DFT results

| Compound | Symmetry | Method | Result |
|---|---|---|---|
| BeSiO3 | No. 122 | DFT (r2SCAN) | formation energy -2.91 eV/atom |
| AsOBr | No. 5 | r2SCAN+D4 | formation energy -0.88 eV/atom |
| FeMn2AsO6 | No. 146 | PBE0 | net magnetic moment 0.50 μB/atom |
| Ba2CuTeO6 | I4/mmm | r2SCAN+rVV10 | formation energy -2.08 eV/atom |
| CuLi2BN2 | No. 136 | DFT (r2SCAN) | density 3.32 g/cm³; cohesive energy 4.46 eV/atom |
| NiSrF6 | No. 166 | DFT (PBE) | density 4.19 g/cm³; energy above competing phases -135 meV/atom; cohesive energy 4.09 eV/atom |
| Ca13Ni2Zn4 | Immm | DFT (r2SCAN) | volume 31.9 Å³/atom |
| magnesium gallium selenide (MgGa2Se4) | No. 82 | DFT (PBE) | volume 26.4 Å³/atom |